First-principles data

Hf diffusion in bulk Cu
functional: r²SCAN
remark: this method missed its lab check
activation energy for diffusion (including any defect formation energy): 1.65 eV

Y diffusion along the Σ11 (113)[1-10] symmetric tilt grain boundary in fcc Ir
functional: GGA-PBEsol
remark: the same calculation in r2SCAN missed its lab check
Q ∥ [1$\bar{1}$0] (incl. any defect formation): 3.51 eV
Q ∥ [33$\bar{2}$] (incl. any defect formation): 4.26 eV
change in diffusion activation energy from bulk to boundary (direction of lowest activation energy): -0.55 eV
Q$_{gb}$,min − Q$_{bulk}$ + E$_{seg}$: -1.58 eV

lattice diffusion of C in Rh
functional: rev-vdW-DF2
remark: the same calculation in r2SCAN missed its lab check
activation energy for diffusion (including any defect formation energy): 1.65 eV